- Mg2Rh3Ge2 [R3m, no. 160]: r²SCAN reflectivity at 450 nm 45 %, reflectivity at 550 nm 55 %, reflectivity at 633 nm 59 %, reflectivity at 650 nm 58 %
- Ba2CuZn2 [C2/m, no. 12]: r²SCAN reflectivity at 450 nm 52 %, reflectivity at 550 nm 63 %, reflectivity at 633 nm 68 %, reflectivity at 650 nm 69 %
- LaCo5P2 [Immm]: r²SCAN reflectivity at 450 nm 50 %, reflectivity at 550 nm 55 %, reflectivity at 633 nm 57 %, reflectivity at 650 nm 58 %
- Hf3RhIrCuAl3 [P-6, no. 174]: r²SCAN reflectivity at 450 nm 53 %, reflectivity at 550 nm 54 %, reflectivity at 633 nm 58 %, reflectivity at 650 nm 59 %
- La3Rh2Sn7 [Cmmm]: r²SCAN reflectivity at 450 nm 49 %, reflectivity at 550 nm 55 %, reflectivity at 633 nm 54 %, reflectivity at 650 nm 54 %
- Sr2LaRh4Sn3 [P-4m2, no. 115]: r²SCAN reflectivity at 450 nm 49 %, reflectivity at 550 nm 50 %, reflectivity at 633 nm 45 %, reflectivity at 650 nm 44 %
- TaMn4Ru [F-43m, no. 216]: r²SCAN reflectivity at 450 nm 59 %, reflectivity at 550 nm 61 %, reflectivity at 633 nm 60 %, reflectivity at 650 nm 60 %
- MgMo2Ir3 [P4/mmm, no. 123]: r²SCAN reflectivity at 450 nm 61 %, reflectivity at 550 nm 64 %, reflectivity at 633 nm 62 %, reflectivity at 650 nm 62 %
- Sc2ZrSi2 [P4/mbm, no. 127]: r²SCAN reflectivity at 450 nm 42 %, reflectivity at 550 nm 44 %, reflectivity at 633 nm 44 %, reflectivity at 650 nm 44 %
- La6Ag5 [Immm, no. 71]: r²SCAN reflectivity at 450 nm 47 %, reflectivity at 550 nm 50 %, reflectivity at 633 nm 58 %, reflectivity at 650 nm 59 %
- Ag3Ga2Al2 [C2/m]: r²SCAN reflectivity at 450 nm 70 %, reflectivity at 550 nm 66 %, reflectivity at 633 nm 64 %, reflectivity at 650 nm 64 %
- BaIn5 [Cmmm, no. 65]: r²SCAN reflectivity at 450 nm 71 %, reflectivity at 550 nm 77 %, reflectivity at 633 nm 79 %, reflectivity at 650 nm 79 %
- AuGaGe [P63mc, no. 186]: r²SCAN reflectivity at 450 nm 59 %, reflectivity at 550 nm 51 %, reflectivity at 633 nm 44 %, reflectivity at 650 nm 44 %
- BaNbTeO6 [P-31c, no. 163]: r²SCAN reflectivity at 450 nm 5 %, reflectivity at 550 nm 18 %, reflectivity at 633 nm 24 %, reflectivity at 650 nm 24 %
- LT-TbTiGe: r²SCAN reflectivity at 450 nm 49 %, reflectivity at 550 nm 45 %, reflectivity at 633 nm 47 %, reflectivity at 650 nm 46 %
- SrPdAs2 [Cmcm, no. 63]: r²SCAN reflectivity at 450 nm 33 %, reflectivity at 550 nm 49 %, reflectivity at 633 nm 56 %, reflectivity at 650 nm 57 %